First-principles data

Calculations on Sc$_{3}$Mg$_{4}$Al (Immm) with DFT (r2SCAN) yield a surface energy of the lowest termination of the easiest face of 0.72 J/m² and a work function of the lowest termination of the easiest face of 3.87 eV.
Calculations on Zr$_{4}$ON (I4$_{1}$md) with DFT (r2SCAN) yield a surface energy of the lowest termination of the easiest face of 1.92 J/m².
Calculations on SbTeSe$_{4}$ (P2/m) with r²SCAN+rVV10 yield a surface energy of the lowest termination of the easiest face of 0.18 J/m² and a work function of the lowest termination of the easiest face of 5.39 eV.
With DFT (r2SCAN), we obtain for HfRhGa$_{2}$ (I4mm) a surface energy of the lowest termination of the easiest face of 1.35 J/m² and a work function of the lowest termination of the easiest face of 4.13 eV.
Calculations on Zr$_{4}$NbTe$_{4}$ (I4/m) with r²SCAN+rVV10 yield a surface energy of the lowest termination of the easiest face of 0.60 J/m² and a work function of the lowest termination of the easiest face of 3.50 eV.
With DFT (r2SCAN), we obtain for Sc$_{3}$MgC$_{4}$ (Immm) a surface energy of the lowest termination of the easiest face of 1.43 J/m² and a work function of the lowest termination of the easiest face of 3.41 eV.
Calculations on Zr$_{4}$BN$_{2}$ (Cmcm) with DFT (r2SCAN) yield a surface energy of the lowest termination of the easiest face of 2.07 J/m² and a work function of the lowest termination of the easiest face of 3.52 eV.
With DFT (r2SCAN), we obtain for Zr$_{4}$Ga$_{3}$Ge (Pmm2) a surface energy of the lowest termination of the easiest face of 1.54 J/m² and a work function of the lowest termination of the easiest face of 4.24 eV.
With r²SCAN+rVV10, we obtain for Sc$_{4}$GeTe$_{3}$ (Cmmm) a surface energy of the lowest termination of the easiest face of 0.65 J/m² and a work function of the lowest termination of the easiest face of 3.56 eV.
Calculations on Ti$_{3}$Zn$_{2}$O (P4$_{1}$32) with DFT (PBEsol) yield a surface energy of the lowest termination of the easiest face of 2.01 J/m².
With DFT (r2SCAN), we obtain for Fe$_{3}$GaSn$_{2}$ (P6/mmm) a surface energy of the lowest termination of the easiest face of 0.38 J/m² and a work function of the lowest termination of the easiest face of 4.40 eV.
With DFT (r2SCAN), we obtain for ScPtIn (P-62m) a surface energy of the lowest termination of the easiest face of 1.12 J/m² and a work function of the lowest termination of the easiest face of 4.13 eV.
Calculations on ScNiGe (Pnma) with DFT (r2SCAN) yield a surface energy of the lowest termination of the easiest face of 1.42 J/m².
With DFT (r2SCAN), we obtain for Zr$_{9}$C$_{2}$N$_{4}$ (P-3c1) a surface energy of the lowest termination of the easiest face of 2.00 J/m² and a work function of the lowest termination of the easiest face of 3.07 eV.
With DFT (r2SCAN), we obtain for Sc3CoC4 (Immm) a surface energy of the lowest termination of the easiest face of 1.95 J/m² and a work function of the lowest termination of the easiest face of 2.00 eV.
With DFT (r2SCAN), we obtain for Zr$_{3}$Al$_{3}$C$_{5}$ (P6$_{3}$/mmc) a surface energy of the lowest termination of the easiest face of 1.66 J/m² and a work function of the lowest termination of the easiest face of 4.34 eV.
Calculations on PdAuIn$_{2}$ (P-3m1) with DFT (r2SCAN) yield a surface energy of the lowest termination of the easiest face of 0.75 J/m² and a work function of the lowest termination of the easiest face of 4.00 eV.
With DFT (r2SCAN), we obtain for Cr$_{2}$GaC (P6$_{3}$/mmc) a surface energy of the lowest termination of the easiest face of 1.87 J/m² and a work function of the lowest termination of the easiest face of 4.50 eV.
With DFT (r2SCAN), we obtain for Ba2Zr2O5 (P4/mmm) a surface energy of the lowest termination of the easiest face of 0.33 J/m² and a work function of the lowest termination of the easiest face of 2.66 eV.
Calculations on GeSb$_{4}$Te$_{4}$ (P-3m1) with r²SCAN+rVV10 yield a surface energy of the lowest termination of the easiest face of 0.18 J/m² and a work function of the lowest termination of the easiest face of 4.22 eV.
With DFT (PBEsol), we obtain for cubic perovskite BaNbO$_{3}$ a surface energy of the lowest termination of the easiest face of 0.74 J/m².
Calculations on La3SnO (Pm-3m) with r²SCAN+rVV10 yield a surface energy of the lowest termination of the easiest face of 0.88 J/m² and a work function of the lowest termination of the easiest face of 2.84 eV.
With DFT (r2SCAN), we obtain for Co$_{3}$InN (Pm-3m) a surface energy of the lowest termination of the easiest face of 0.94 J/m² and a work function of the lowest termination of the easiest face of 4.29 eV.
Calculations on LiPd$_{2}$Cu$_{5}$ (Pbam) with DFT (r2SCAN) yield a surface energy of the lowest termination of the easiest face of 1.26 J/m².